At the ωB97X-D3(BJ) level, the TS of the ligand exchange BBr3(g) + BCl3(g) → BBr2Cl(g) + BBrCl2(g) (singlet pathway, elementary step 1 of 2) shows a d(B–Br) for the bond formed by the reaction of 2.39 angstrom and a MBO of the B–Br bond that forms in the reaction of 0.52.